Relaxed structures from a DFT study of Ir(cod)Cp adsorbed on Ir(211) precovered with 7.7 NH per nm²

They can include metastable forms and reference structures, such as a clean host or a free molecule. Learned potentials proposed many of the starting structures, and made any amorphous part.

A slab (C13H31Ir121N14), relaxed in rev-vdW-DF2 with the first 60 atoms held:
179
Lattice="13.643 0 0 -2.7286 13.3674 0 0 0 30" pbc="T T F"
Ir 6.822 0 6
Ir -0.273 1.337 6
Ir 6.276 2.674 6
Ir -0.819 4.01 6
Ir 5.73 5.347 6
Ir -1.364 6.684 6
Ir 5.184 8.02 6
Ir -1.91 9.357 6
Ir 4.639 10.694 6
Ir -2.456 12.031 6
Ir 2.183 0.446 6.788
Ir 8.732 1.782 6.788
Ir 1.637 3.119 6.788
Ir 8.186 4.456 6.788
Ir 1.091 5.792 6.788
Ir 7.64 7.129 6.788
Ir 0.546 8.466 6.788
Ir 7.094 9.803 6.788
Ir 0 11.139 6.788
Ir 6.549 12.476 6.788
Ir 11.187 0.891 7.575
Ir 4.093 2.228 7.575
Ir 10.642 3.565 7.575
Ir 3.547 4.901 7.575
Ir 10.096 6.238 7.575
Ir 3.002 7.575 7.575
Ir 9.55 8.912 7.575
Ir 2.456 10.248 7.575
Ir 9.004 11.585 7.575
Ir 1.91 12.922 7.575
Ir 0 0 8.363
Ir 6.549 1.337 8.363
Ir -0.546 2.674 8.363
Ir 6.003 4.01 8.363
Ir -1.091 5.347 8.363
Ir 5.457 6.684 8.363
Ir -1.637 8.02 8.363
Ir 4.912 9.357 8.363
Ir -2.183 10.694 8.363
Ir 4.366 12.031 8.363
Ir 9.004 0.446 9.151
Ir 1.91 1.782 9.151
Ir 8.459 3.119 9.151
Ir 1.364 4.456 9.151
Ir 7.913 5.792 9.151
Ir 0.819 7.129 9.151
Ir 7.367 8.466 9.151
Ir 0.273 9.803 9.151
Ir 6.822 11.139 9.151
Ir -0.273 12.476 9.151
Ir 4.366 0.891 9.938
Ir 10.914 2.228 9.938
Ir 3.82 3.565 9.938
Ir 10.369 4.901 9.938
Ir 3.274 6.238 9.938
Ir 9.823 7.575 9.938
Ir 2.729 8.912 9.938
Ir 9.277 10.248 9.938
Ir 2.183 11.585 9.938
Ir 8.732 12.922 9.938
Ir 6.806 0 10.689
Ir 13.349 1.342 10.707
Ir 6.26 2.672 10.717
Ir 12.812 4.008 10.721
Ir 5.712 5.343 10.711
Ir 12.265 6.674 10.707
Ir 5.174 8.011 10.71
Ir 11.714 9.361 10.704
Ir 4.611 10.69 10.714
Ir 11.177 12.025 10.713
Ir 8.177 4.452 11.435
Ir 7.073 9.802 11.449
Ir -0.004 11.135 11.449
Ir 2.16 0.441 11.488
Ir 8.703 1.774 11.509
Ir 1.632 3.121 11.457
Ir 1.079 5.788 11.465
Ir 7.613 7.15 11.548
Ir 0.516 8.463 11.478
Ir 6.524 12.475 11.497
Ir 11.204 0.894 12.256
Ir 4.087 2.232 12.283
Ir 10.636 3.564 12.316
Ir 3.52 4.896 12.325
Ir 10.089 6.24 12.297
Ir 2.991 7.576 12.314
Ir 9.573 8.92 12.268
Ir 2.447 10.23 12.282
Ir 9.004 11.589 12.295
Ir 1.915 12.922 12.264
Ir 13.617 -0.001 13.074
Ir 6.542 1.293 13.078
Ir 12.495 5.362 13.148
Ir 5.43 6.667 13.067
Ir 11.986 8.04 13.076
Ir 4.857 9.335 13.123
Ir 4.348 12.067 13.086
Ir 13.041 2.642 13.172
Ir 5.943 3.976 13.185
Ir 11.403 10.701 13.171
Ir 8.981 0.416 13.838
Ir 1.897 1.76 13.822
Ir 8.42 3.114 13.813
Ir 7.878 5.74 13.815
Ir 0.805 7.184 13.813
Ir 0.27 9.771 13.83
Ir 6.756 11.118 13.8
Ir -0.219 12.543 13.84
Ir 1.373 4.471 13.916
Ir 7.362 8.378 13.979
Ir 4.392 0.817 14.626
Ir 10.83 2.201 14.636
Ir 9.841 7.556 14.635
Ir 2.23 11.665 14.604
Ir 3.822 3.59 14.727
Ir 10.433 4.853 14.741
Ir 3.38 6.196 14.737
Ir 2.681 8.939 14.714
Ir 9.269 10.236 14.676
Ir 8.703 12.933 14.658
N 0.551 2.838 14.816
N 7.084 4.203 14.845
N -0.011 5.672 14.801
N 5.942 9.565 14.786
N -1.031 10.969 14.78
N 10.009 0.643 15.608
H -0.403 5.581 15.746
N 8.524 8.658 15.662
H 5.541 9.422 15.72
H -1.378 10.954 15.748
H 0.163 2.796 15.768
H 6.701 4.091 15.789
N 4.516 2.183 15.915
N 3.574 7.707 15.933
N 10.474 6.337 15.98
N 2.686 10.449 15.992
N 9.3 11.662 15.973
N 11.061 3.512 16.086
N 3.533 4.885 16.206
H -1.907 12.809 16.338
H 9.689 0.582 16.582
H 8.212 8.553 16.636
H 11.467 9.287 16.632
H 3.28 10.55 16.825
H 12.962 1.078 16.939
H 4.592 2.189 16.938
H 10.496 3.401 16.943
H 4.306 5.027 16.878
H 10.391 6.346 17.003
H 3.45 7.672 16.952
H 9.139 11.623 16.989
H 0.434 9.805 17.16
H 0.351 12.724 17.159
C -1.756 13.14 17.37
C -1.743 9.458 17.618
C -0.028 0.844 17.797
C -0.359 9.722 17.904
C -0.406 13.097 17.862
H 0.505 1.778 18.047
H 3.002 1.715 18.404
H 9.103 13.274 18.592
Ir -1.501 11.51 18.748
C 11.197 9.413 18.848
C 2.865 0.72 18.875
C 12.757 0.37 18.98
H 10.13 9.243 18.971
H 3.866 0.374 19.182
C -0.192 9.785 19.326
H 12.427 1.22 19.61
C 10.755 12.697 19.814
C -1.498 9.639 19.912
H 0.744 9.909 19.861
H 1.26 1.673 20.015
C 1.958 0.826 20.113
C -1.554 12.9 20.332
H 10.087 12.08 20.43
H 2.565 1.04 21.006
H -1.723 9.624 20.977
H -1.329 12.398 21.281

A slab (C13H31Ir121N14), relaxed in rev-vdW-DF2 with the first 60 atoms held:
179
Lattice="13.643 0 0 -2.7286 13.3674 0 0 0 30" pbc="T T F"
Ir 6.822 0 6
Ir -0.273 1.337 6
Ir 6.276 2.674 6
Ir -0.819 4.01 6
Ir 5.73 5.347 6
Ir -1.364 6.684 6
Ir 5.184 8.02 6
Ir -1.91 9.357 6
Ir 4.639 10.694 6
Ir -2.456 12.031 6
Ir 2.183 0.446 6.788
Ir 8.732 1.782 6.788
Ir 1.637 3.119 6.788
Ir 8.186 4.456 6.788
Ir 1.091 5.792 6.788
Ir 7.64 7.129 6.788
Ir 0.546 8.466 6.788
Ir 7.094 9.803 6.788
Ir 0 11.139 6.788
Ir 6.549 12.476 6.788
Ir 11.187 0.891 7.575
Ir 4.093 2.228 7.575
Ir 10.642 3.565 7.575
Ir 3.547 4.901 7.575
Ir 10.096 6.238 7.575
Ir 3.002 7.575 7.575
Ir 9.55 8.912 7.575
Ir 2.456 10.248 7.575
Ir 9.004 11.585 7.575
Ir 1.91 12.922 7.575
Ir 0 0 8.363
Ir 6.549 1.337 8.363
Ir -0.546 2.674 8.363
Ir 6.003 4.01 8.363
Ir -1.091 5.347 8.363
Ir 5.457 6.684 8.363
Ir -1.637 8.02 8.363
Ir 4.912 9.357 8.363
Ir -2.183 10.694 8.363
Ir 4.366 12.031 8.363
Ir 9.004 0.446 9.151
Ir 1.91 1.782 9.151
Ir 8.459 3.119 9.151
Ir 1.364 4.456 9.151
Ir 7.913 5.792 9.151
Ir 0.819 7.129 9.151
Ir 7.367 8.466 9.151
Ir 0.273 9.803 9.151
Ir 6.822 11.139 9.151
Ir -0.273 12.476 9.151
Ir 4.366 0.891 9.938
Ir 10.914 2.228 9.938
Ir 3.82 3.565 9.938
Ir 10.369 4.901 9.938
Ir 3.274 6.238 9.938
Ir 9.823 7.575 9.938
Ir 2.729 8.912 9.938
Ir 9.277 10.248 9.938
Ir 2.183 11.585 9.938
Ir 8.732 12.922 9.938
Ir 6.803 0 10.691
Ir 13.348 1.342 10.708
Ir 6.259 2.668 10.71
Ir 12.812 4.007 10.726
Ir 5.714 5.344 10.708
Ir 12.267 6.676 10.705
Ir 5.173 8.013 10.706
Ir 11.715 9.361 10.704
Ir 4.611 10.691 10.716
Ir 11.177 12.026 10.713
Ir 8.177 4.451 11.434
Ir 7.073 9.802 11.448
Ir -0.001 11.134 11.444
Ir 2.159 0.437 11.497
Ir 8.704 1.778 11.512
Ir 1.631 3.122 11.456
Ir 1.08 5.788 11.464
Ir 7.615 7.152 11.541
Ir 0.513 8.466 11.483
Ir 6.518 12.476 11.497
Ir 11.203 0.898 12.255
Ir 4.086 2.233 12.27
Ir 10.63 3.56 12.317
Ir 3.519 4.895 12.34
Ir 10.097 6.24 12.295
Ir 2.989 7.569 12.299
Ir 9.57 8.92 12.264
Ir 2.447 10.221 12.298
Ir 9.001 11.586 12.292
Ir 1.908 12.923 12.277
Ir 6.543 1.297 13.084
Ir 5.959 3.985 13.147
Ir 12.491 5.354 13.142
Ir 5.441 6.677 13.057
Ir 11.984 8.039 13.075
Ir 4.848 9.335 13.137
Ir 4.341 12.07 13.084
Ir 10.877 13.365 13.073
Ir 13.036 2.64 13.187
Ir 11.4 10.7 13.177
Ir 8.971 0.418 13.833
Ir 1.895 1.768 13.814
Ir 8.405 3.118 13.829
Ir 7.891 5.753 13.806
Ir 0.811 7.164 13.793
Ir 0.254 9.78 13.826
Ir 6.756 11.122 13.796
Ir -0.235 12.51 13.843
Ir 1.376 4.461 13.991
Ir 7.353 8.382 13.979
Ir 4.359 0.819 14.605
Ir 10.821 2.196 14.647
Ir 9.843 7.557 14.631
Ir 2.228 11.683 14.622
Ir 8.704 12.92 14.648
Ir 3.856 3.562 14.712
Ir 10.423 4.861 14.74
Ir 3.449 6.169 14.74
Ir 2.659 8.894 14.711
Ir 9.271 10.244 14.68
N 0.542 2.818 14.839
N 7.057 4.248 14.828
N -0.03 5.676 14.798
N 5.942 9.582 14.791
N -1.059 10.947 14.808
N 10.005 0.622 15.6
H 6.547 4.301 15.726
H -0.456 5.624 15.731
N 8.524 8.66 15.653
H 5.561 9.498 15.74
H 0.184 2.744 15.805
H -1.431 10.896 15.764
N 4.439 2.142 15.947
N 2.745 10.439 15.935
N 4.388 4.974 16.038
N 10.459 6.343 15.997
N 3.337 7.617 15.986
N 9.256 11.655 16.011
N 10.96 3.507 16.093
H 0.971 0.515 16.332
H 9.674 0.553 16.571
H 8.222 8.554 16.63
H 4.991 2.273 16.802
H 10.392 3.406 16.949
H 3.864 4.881 16.927
H 3.723 7.718 16.933
H 3.095 10.489 16.899
H 2.179 3.452 17.002
H 10.232 6.322 16.999
H 8.862 11.593 16.961
H 1.262 5.615 17.08
C 0.713 0.431 17.389
H 12.172 0.885 17.417
H -0.925 4.794 17.538
C 13.072 0.614 17.964
C 1.845 3.755 18.002
C 1.161 5.119 18.059
H -0.036 13.288 18.308
C 1.63 0.111 18.446
C -0.318 4.967 18.445
H 1.686 5.777 18.771
Ir 0.79 2.159 18.941
H 3.464 2.597 18.86
H -0.712 5.891 18.916
C 2.603 3.231 19.112
C -0.531 3.758 19.339
C 13.187 0.403 19.388
H 12.068 3.415 19.366
C 0.907 0.041 19.68
H 12.37 0.438 20.105
H 3.429 4.828 20.34
C 2.747 3.959 20.438
C 0.264 3.467 20.512
H 1.152 5.43 20.746
H -1.422 13.128 20.651
C 1.382 4.386 21.008
H 3.231 3.267 21.145
H -0.252 2.922 21.311
H 1.414 4.353 22.108

A slab (C13H31Ir121N14), relaxed in rev-vdW-DF2 with the first 60 atoms held:
179
Lattice="13.643 0 0 -2.7286 13.3674 0 0 0 30" pbc="T T F"
Ir 6.822 0 6
Ir -0.273 1.337 6
Ir 6.276 2.674 6
Ir -0.819 4.01 6
Ir 5.73 5.347 6
Ir -1.364 6.684 6
Ir 5.184 8.02 6
Ir -1.91 9.357 6
Ir 4.639 10.694 6
Ir -2.456 12.031 6
Ir 2.183 0.446 6.788
Ir 8.732 1.782 6.788
Ir 1.637 3.119 6.788
Ir 8.186 4.456 6.788
Ir 1.091 5.792 6.788
Ir 7.64 7.129 6.788
Ir 0.546 8.466 6.788
Ir 7.094 9.803 6.788
Ir 0 11.139 6.788
Ir 6.549 12.476 6.788
Ir 11.187 0.891 7.575
Ir 4.093 2.228 7.575
Ir 10.642 3.565 7.575
Ir 3.547 4.901 7.575
Ir 10.096 6.238 7.575
Ir 3.002 7.575 7.575
Ir 9.55 8.912 7.575
Ir 2.456 10.248 7.575
Ir 9.004 11.585 7.575
Ir 1.91 12.922 7.575
Ir 0 0 8.363
Ir 6.549 1.337 8.363
Ir -0.546 2.674 8.363
Ir 6.003 4.01 8.363
Ir -1.091 5.347 8.363
Ir 5.457 6.684 8.363
Ir -1.637 8.02 8.363
Ir 4.912 9.357 8.363
Ir -2.183 10.694 8.363
Ir 4.366 12.031 8.363
Ir 9.004 0.446 9.151
Ir 1.91 1.782 9.151
Ir 8.459 3.119 9.151
Ir 1.364 4.456 9.151
Ir 7.913 5.792 9.151
Ir 0.819 7.129 9.151
Ir 7.367 8.466 9.151
Ir 0.273 9.803 9.151
Ir 6.822 11.139 9.151
Ir -0.273 12.476 9.151
Ir 4.366 0.891 9.938
Ir 10.914 2.228 9.938
Ir 3.82 3.565 9.938
Ir 10.369 4.901 9.938
Ir 3.274 6.238 9.938
Ir 9.823 7.575 9.938
Ir 2.729 8.912 9.938
Ir 9.277 10.248 9.938
Ir 2.183 11.585 9.938
Ir 8.732 12.922 9.938
Ir 6.805 0 10.69
Ir 13.349 1.341 10.704
Ir 6.259 2.672 10.721
Ir 12.812 4.008 10.719
Ir 5.711 5.341 10.712
Ir 12.266 6.676 10.705
Ir 5.174 8.011 10.709
Ir 11.715 9.361 10.703
Ir 4.611 10.691 10.713
Ir 11.176 12.026 10.713
Ir 8.177 4.452 11.434
Ir 7.072 9.802 11.45
Ir -0.004 11.134 11.45
Ir 2.16 0.438 11.491
Ir 8.701 1.776 11.511
Ir 1.632 3.12 11.456
Ir 1.08 5.788 11.464
Ir 7.612 7.151 11.544
Ir 0.516 8.463 11.48
Ir 6.522 12.476 11.5
Ir 11.202 0.897 12.254
Ir 4.088 2.23 12.286
Ir 10.633 3.565 12.314
Ir 3.523 4.897 12.322
Ir 10.09 6.242 12.293
Ir 2.99 7.575 12.312
Ir 9.572 8.921 12.267
Ir 2.447 10.23 12.281
Ir 9.001 11.588 12.296
Ir 1.911 12.92 12.258
Ir 13.611 -0.001 13.072
Ir 6.543 1.29 13.094
Ir 12.498 5.361 13.142
Ir 5.431 6.667 13.068
Ir 11.985 8.042 13.077
Ir 4.855 9.335 13.119
Ir 4.345 12.066 13.081
Ir 13.041 2.643 13.155
Ir 5.936 3.973 13.199
Ir 11.408 10.704 13.174
Ir 8.978 0.416 13.85
Ir 1.887 1.754 13.824
Ir 8.418 3.115 13.819
Ir 7.886 5.742 13.807
Ir 0.807 7.185 13.813
Ir 0.268 9.773 13.83
Ir 6.757 11.121 13.806
Ir 1.371 4.47 13.909
Ir -0.229 12.536 13.854
Ir 7.363 8.38 13.97
Ir 4.372 0.818 14.63
Ir 10.838 2.194 14.628
Ir 9.84 7.554 14.638
Ir 2.224 11.674 14.601
Ir 3.809 3.585 14.729
Ir 10.443 4.858 14.732
Ir 3.375 6.194 14.734
Ir 2.688 8.936 14.713
Ir 9.276 10.252 14.677
Ir 8.711 12.924 14.664
N 0.537 2.84 14.806
N 7.085 4.221 14.847
N -0.011 5.67 14.795
N 5.943 9.56 14.777
N -1.039 10.957 14.796
N 10.02 0.641 15.611
H 0.116 2.808 15.744
H -0.405 5.567 15.738
N 8.525 8.672 15.652
H 5.546 9.418 15.714
H 6.724 4.152 15.804
H -1.411 10.911 15.751
N 3.564 7.698 15.934
N 4.354 2.148 15.975
N 11.188 3.534 16.033
N 10.429 6.326 15.994
N 2.72 10.455 15.958
N 9.274 11.659 16.022
N 3.488 4.879 16.206
H 4.862 13.039 16.509
H 9.67 0.585 16.582
H 8.216 8.571 16.627
H 8.618 2.761 16.73
H 3.266 10.566 16.821
H 10.709 3.454 16.942
H 4.258 5.006 16.885
H 6.248 11.218 16.872
H 4.037 2.093 16.951
H 10.283 6.312 17.01
H 3.474 7.673 16.957
H 8.844 11.574 16.953
H 6.038 2.771 17.441
C 4.824 12.675 17.544
H 5.532 0.031 17.595
C 8.257 2.783 17.759
C 5.723 11.466 17.811
C 6.871 2.789 18.142
H 5.114 10.58 18.07
C 3.562 12.896 18.209
H 7.687 12.112 18.462
H 2.539 11.077 18.841
C 9.034 2.773 18.947
C 6.75 11.75 18.921
Ir 7.728 0.886 18.967
H 10.12 2.734 19.01
C 2.978 11.995 19.281
H 7.018 10.827 19.474
C 6.787 2.833 19.574
H 2.135 12.536 19.741
C 6.284 12.84 19.868
C 8.133 2.774 20.073
H 4.561 10.74 20.116
H 5.881 2.906 20.168
C 4.016 11.666 20.362
H 7.105 13.329 20.41
C 5.002 12.821 20.529
H 8.428 2.794 21.12
H 3.512 11.47 21.322
H 4.957 13.316 21.506

A slab (C13H31Ir121N14), relaxed in rev-vdW-DF2 with the first 60 atoms held:
179
Lattice="13.643 0 0 -2.7286 13.3674 0 0 0 30" pbc="T T F"
Ir 6.822 0 6
Ir -0.273 1.337 6
Ir 6.276 2.674 6
Ir -0.819 4.01 6
Ir 5.73 5.347 6
Ir -1.364 6.684 6
Ir 5.184 8.02 6
Ir -1.91 9.357 6
Ir 4.639 10.694 6
Ir -2.456 12.031 6
Ir 2.183 0.446 6.788
Ir 8.732 1.782 6.788
Ir 1.637 3.119 6.788
Ir 8.186 4.456 6.788
Ir 1.091 5.792 6.788
Ir 7.64 7.129 6.788
Ir 0.546 8.466 6.788
Ir 7.094 9.803 6.788
Ir 0 11.139 6.788
Ir 6.549 12.476 6.788
Ir 11.187 0.891 7.575
Ir 4.093 2.228 7.575
Ir 10.642 3.565 7.575
Ir 3.547 4.901 7.575
Ir 10.096 6.238 7.575
Ir 3.002 7.575 7.575
Ir 9.55 8.912 7.575
Ir 2.456 10.248 7.575
Ir 9.004 11.585 7.575
Ir 1.91 12.922 7.575
Ir 0 0 8.363
Ir 6.549 1.337 8.363
Ir -0.546 2.674 8.363
Ir 6.003 4.01 8.363
Ir -1.091 5.347 8.363
Ir 5.457 6.684 8.363
Ir -1.637 8.02 8.363
Ir 4.912 9.357 8.363
Ir -2.183 10.694 8.363
Ir 4.366 12.031 8.363
Ir 9.004 0.446 9.151
Ir 1.91 1.782 9.151
Ir 8.459 3.119 9.151
Ir 1.364 4.456 9.151
Ir 7.913 5.792 9.151
Ir 0.819 7.129 9.151
Ir 7.367 8.466 9.151
Ir 0.273 9.803 9.151
Ir 6.822 11.139 9.151
Ir -0.273 12.476 9.151
Ir 4.366 0.891 9.938
Ir 10.914 2.228 9.938
Ir 3.82 3.565 9.938
Ir 10.369 4.901 9.938
Ir 3.274 6.238 9.938
Ir 9.823 7.575 9.938
Ir 2.729 8.912 9.938
Ir 9.277 10.248 9.938
Ir 2.183 11.585 9.938
Ir 8.732 12.922 9.938
Ir 6.801 0.005 10.707
Ir 13.354 1.335 10.717
Ir 6.263 2.671 10.721
Ir 12.805 4.006 10.711
Ir 5.716 5.338 10.707
Ir 12.268 6.674 10.709
Ir 5.165 8.026 10.708
Ir 11.705 9.353 10.713
Ir 4.627 10.687 10.717
Ir 11.172 12.03 10.687
Ir 1.629 3.115 11.434
Ir 0.524 8.465 11.448
Ir 7.089 9.798 11.45
Ir 2.155 0.441 11.505
Ir 8.724 1.784 11.456
Ir 8.173 4.451 11.466
Ir 1.064 5.813 11.545
Ir 7.609 7.127 11.48
Ir -0.027 11.139 11.497
Ir 6.525 12.469 11.491
Ir 11.181 0.895 12.282
Ir 4.087 2.229 12.316
Ir 10.615 3.56 12.324
Ir 3.541 4.905 12.293
Ir 10.083 6.238 12.312
Ir 3.023 7.585 12.274
Ir 9.539 8.893 12.281
Ir 2.455 10.252 12.294
Ir 9.004 11.583 12.262
Ir 1.927 12.927 12.253
Ir 5.947 4.027 13.148
Ir 12.526 5.331 13.069
Ir 5.437 6.707 13.078
Ir 11.951 7.999 13.118
Ir 11.439 10.727 13.08
Ir 4.333 12.03 13.081
Ir 10.912 13.32 13.08
Ir 6.494 1.305 13.169
Ir 13.034 2.637 13.184
Ir 4.857 9.369 13.207
Ir 8.99 0.422 13.823
Ir 1.871 1.777 13.814
Ir 1.33 4.402 13.809
Ir 7.901 5.852 13.815
Ir 7.361 8.444 13.834
Ir 0.204 9.784 13.797
Ir 6.876 11.206 13.848
Ir -0.311 12.449 13.833
Ir 8.466 3.133 13.914
Ir 0.797 7.041 13.967
Ir 4.283 0.864 14.627
Ir 3.279 6.218 14.628
Ir 9.331 10.336 14.606
Ir 8.766 12.853 14.621
Ir 10.915 2.252 14.726
Ir 3.885 3.508 14.738
Ir 10.469 4.859 14.736
Ir 9.781 7.597 14.711
Ir 2.717 8.919 14.686
Ir 2.153 11.583 14.657
N 7.641 1.499 14.817
N 0.534 2.868 14.842
N 7.085 4.337 14.8
N -0.613 8.233 14.784
N 6.075 9.644 14.816
N 1.965 7.33 15.643
N 0.732 12.672 15.593
H 6.698 4.24 15.747
H -1.02 8.086 15.716
H 7.239 1.457 15.763
H 0.154 2.756 15.787
H 5.781 9.621 15.809
N 11.601 0.847 15.921
N 10.672 6.365 15.938
N 3.915 4.992 15.962
N 9.811 9.112 15.97
N 2.579 10.301 16.044
N 4.562 2.174 16.076
N 10.609 3.545 16.204
H 5.088 7.668 16.384
H 1.655 7.231 16.619
H 0.418 12.603 16.569
H 4.521 11.834 16.837
H 6.671 12.685 16.755
H 11.61 0.84 16.947
H 3.998 2.067 16.935
H 11.376 3.685 16.883
H 10.333 9.2 16.851
H 2.036 10.205 16.916
H 3.982 5.038 16.986
H 10.537 6.324 16.956
H 7.72 7.534 17
H 7.784 10.661 17.075
C 5.511 7.614 17.385
C 6.899 7.506 17.716
C 6.429 12.277 17.75
C 4.915 12.048 17.844
C 7.197 10.973 17.947
H 4.386 12.96 18.194
H 3.585 10.442 18.545
H 6.768 13.03 18.482
C 4.774 7.536 18.62
H 3.691 7.581 18.72
Ir 6.058 9.343 18.731
C 4.582 10.862 18.729
C 7.008 7.281 19.134
H 8.643 9.991 19.219
C 7.709 10.57 19.231
H 7.935 7.162 19.689
C 5.705 7.287 19.692
C 5.108 10.692 20.062
H 5.801 12.726 20.323
C 7.503 11.365 20.509
H 8.142 12.271 20.517
H 5.455 7.163 20.742
C 6.023 11.724 20.721
H 4.469 10.144 20.765
H 7.846 10.739 21.349
H 5.803 11.772 21.799

A slab (C13H31Ir121N14), relaxed in rev-vdW-DF2 with the first 60 atoms held:
179
Lattice="13.643 0 0 -2.7286 13.3674 0 0 0 30" pbc="T T F"
Ir 6.822 0 6
Ir -0.273 1.337 6
Ir 6.276 2.674 6
Ir -0.819 4.01 6
Ir 5.73 5.347 6
Ir -1.364 6.684 6
Ir 5.184 8.02 6
Ir -1.91 9.357 6
Ir 4.639 10.694 6
Ir -2.456 12.031 6
Ir 2.183 0.446 6.788
Ir 8.732 1.782 6.788
Ir 1.637 3.119 6.788
Ir 8.186 4.456 6.788
Ir 1.091 5.792 6.788
Ir 7.64 7.129 6.788
Ir 0.546 8.466 6.788
Ir 7.094 9.803 6.788
Ir 0 11.139 6.788
Ir 6.549 12.476 6.788
Ir 11.187 0.891 7.575
Ir 4.093 2.228 7.575
Ir 10.642 3.565 7.575
Ir 3.547 4.901 7.575
Ir 10.096 6.238 7.575
Ir 3.002 7.575 7.575
Ir 9.55 8.912 7.575
Ir 2.456 10.248 7.575
Ir 9.004 11.585 7.575
Ir 1.91 12.922 7.575
Ir 0 0 8.363
Ir 6.549 1.337 8.363
Ir -0.546 2.674 8.363
Ir 6.003 4.01 8.363
Ir -1.091 5.347 8.363
Ir 5.457 6.684 8.363
Ir -1.637 8.02 8.363
Ir 4.912 9.357 8.363
Ir -2.183 10.694 8.363
Ir 4.366 12.031 8.363
Ir 9.004 0.446 9.151
Ir 1.91 1.782 9.151
Ir 8.459 3.119 9.151
Ir 1.364 4.456 9.151
Ir 7.913 5.792 9.151
Ir 0.819 7.129 9.151
Ir 7.367 8.466 9.151
Ir 0.273 9.803 9.151
Ir 6.822 11.139 9.151
Ir -0.273 12.476 9.151
Ir 4.366 0.891 9.938
Ir 10.914 2.228 9.938
Ir 3.82 3.565 9.938
Ir 10.369 4.901 9.938
Ir 3.274 6.238 9.938
Ir 9.823 7.575 9.938
Ir 2.729 8.912 9.938
Ir 9.277 10.248 9.938
Ir 2.183 11.585 9.938
Ir 8.732 12.922 9.938
Ir 13.365 1.331 10.714
Ir 6.26 2.668 10.709
Ir 12.821 4.008 10.711
Ir 5.723 5.352 10.696
Ir 12.256 6.672 10.702
Ir 5.181 8.024 10.712
Ir 11.716 9.348 10.683
Ir 4.618 10.696 10.706
Ir -2.458 12.04 10.692
Ir 4.078 13.36 10.731
Ir 2.207 0.439 11.453
Ir 8.709 1.761 11.474
Ir 1.634 3.131 11.482
Ir 8.157 4.448 11.482
Ir 1.075 5.788 11.476
Ir 7.628 7.133 11.505
Ir 0.55 8.434 11.526
Ir 7.075 9.819 11.493
Ir -0.015 11.131 11.463
Ir 6.541 12.483 11.481
Ir 3.04 7.595 12.244
Ir 11.179 0.9 12.284
Ir 4.075 2.224 12.302
Ir 10.625 3.558 12.261
Ir 3.56 4.903 12.268
Ir 10.082 6.245 12.321
Ir 9.537 8.903 12.304
Ir 2.445 10.241 12.272
Ir 9.01 11.582 12.295
Ir 1.914 12.909 12.294
Ir -1.641 8.041 13.032
Ir 11.43 10.656 13.018
Ir 6.51 1.322 13.146
Ir 13.033 2.654 13.105
Ir 6.001 4.079 13.063
Ir 12.473 5.35 13.105
Ir 5.443 6.692 13.128
Ir 10.859 13.319 13.092
Ir 4.908 9.297 13.155
Ir 4.293 12.038 13.174
Ir 8.419 3.151 13.798
Ir 0.167 9.779 13.799
Ir 1.931 1.686 13.932
Ir 7.904 5.821 13.875
Ir 0.723 7.191 13.94
Ir 7.389 8.442 13.875
Ir -0.315 12.408 13.874
Ir 8.92 0.489 14.017
Ir 6.909 11.129 13.962
Ir 1.368 4.415 14.128
N 5.064 10.745 14.503
Ir 3.97 3.509 14.604
Ir 10.255 4.878 14.597
Ir 3.302 6.256 14.593
Ir 9.888 7.553 14.621
Ir 2.676 8.891 14.586
Ir 9.336 10.244 14.593
Ir 8.724 12.913 14.613
Ir 4.416 0.909 14.744
Ir 10.951 2.261 14.714
N 1.004 0.117 14.779
N 7.539 1.71 14.842
N 0.477 2.764 14.775
N -0.142 5.598 14.792
Ir 2.123 11.594 14.764
N 0.209 11.087 15.316
N 6.897 12.552 15.407
H 4.595 10.627 15.452
N 1.945 7.375 15.611
H 0.551 0.115 15.706
H 7.006 1.788 15.726
H 0.036 2.523 15.678
N 2.735 4.643 15.66
H -0.56 5.557 15.729
N 11.96 0.968 15.936
H -1.367 8.446 15.905
N 4.894 2.399 15.992
N 10.79 3.709 16.014
H 5.066 7.967 15.978
N 3.054 10.267 15.989
C 11.228 8.672 16.098
C 10.712 10.058 16.18
N 1.995 13.002 16.192
Ir 7.676 7.38 16.278
H 11.374 10.924 16.257
H -0.136 11.119 16.285
H 5.571 4.717 16.441
H 6.558 12.425 16.368
H 1.645 7.272 16.591
H 2.485 4.607 16.659
C 9.377 9.981 16.749
H 11.482 0.869 16.847
C 10.323 7.806 16.78
H 2.85 13.155 16.752
H 4.393 2.312 16.894
H 11.258 3.816 16.923
H 7.933 4.708 16.864
C 5.611 7.631 16.864
H 2.61 10.141 16.912
H 3.996 6.276 17.183
H 10.629 6.868 17.242
H 6.414 9.615 17.153
C 7.323 5.485 17.339
C 9.161 8.585 17.257
H 8.92 10.82 17.279
C 5.848 5.187 17.395
C 6.41 8.59 17.546
C 5.003 6.448 17.596
H 5.652 4.432 18.184
C 7.973 6.362 18.235
H 8.986 8.555 18.336
H 9.046 6.194 18.366
H 4.868 6.685 18.663
C 6.69 8.455 19.029
H 7.368 9.263 19.343
C 7.3 7.077 19.403
H 5.753 8.624 19.593
H 6.527 6.422 19.834
H 8.044 7.219 20.202
